Simulation summary

Calculations on Ag_{i} in Ga4Sr3O9 in #2 with the study of a defect (r2SCAN, against HSE06's band edges) yield a defect formation energy at mid-gap under the most favorable growth conditions of 1.36 eV and a silver interstitial defect formation energy relative to the pure element, with the Fermi level at midgap of 1.36 eV. Calculations on interstitial H in Sb16Se21S3 in P-1 with the study of a defect (r2SCAN+rVV10, against HSE06's band edges) yield a defect formation energy at mid-gap under the most favorable growth conditions of 1.06 eV. Calculations on Cr_{In} in stannite InZn2CuS4 in #121 with the study of a defect (r2SCAN, against HSE06's band edges) yield a defect formation energy at mid-gap under the most favorable growth conditions of 1.05 eV. Calculations on H_{i} in BeZn3S4 in #160 with the study of a defect (r2SCAN, against HSE06's band edges) yield a defect formation energy at mid-gap under the most favorable growth conditions of 2.01 eV. Calculations on F_{i} in garnet-type Ca3Ga2Ge3O12 with the study of a defect (r2SCAN, against HSE06's band edges) yield a defect formation energy at mid-gap under the most favorable growth conditions of 3.07 eV and a fluorine interstitial defect formation energy relative to the pure element, with the Fermi level at midgap of -0.08 eV. Calculations on N_{O} in W2YTlO8 in #15 with the study of a defect (r2SCAN, against HSE06's band edges, with one trapped carrier's self-interaction removed) yield a defect formation energy at mid-gap under the most favorable growth conditions of 1.69 eV. With the study of a defect (r2SCAN, against HSE06's band edges), we obtain for Cu_{i} in Y2Si2O7 (yttrium pyrosilicate) in #11 a defect formation energy at mid-gap under the most favorable growth conditions of 1.75 eV and a ΔE_f of the interstitial (E_F at mid-gap, μ of the pure element) of 1.75 eV. With the study of a defect (r2SCAN, against HSE06's band edges), we obtain for Lu_{Si} in ZnBeSi2As4 in #82 a defect formation energy at mid-gap under the most favorable growth conditions of 1.92 eV and a defect formation energy at mid-gap on the lowest-energy site under the most favorable growth conditions of 1.92 eV.